Computed values

Crystal, Space group, Case, Theory, Remark, Substitution energy [eV]
HfRu2Ge, "Fm-3m, #225", "Pb_Ge center, substituted fraction x = 1/8", vdW-DF3-opt1, doubtful: it includes the strain energy of another functional's geometry, 1.79
stannite Cu2HgSiTe4, I-42m, "In substituting for Cu, 1 in 8", r²SCAN, doubtful, 1.14